Simulation summary

formula  case  theory  remark  min. E_seg, E(most stable segregation site) − E(most stable site in bulk Cu) [eV]
Mg at the Σ11 (113)[1-10] symmetric tilt grain boundary in fcc Cu  1.18 solute atoms per nm²  RPBE  the same calculation in r2SCAN missed its lab check  -0.21